With LDA, we obtain for the (100) surface of Fr2AsOF5 in I4mm (9.5 Å film) a computed smallest direct gap of 3.187 eV.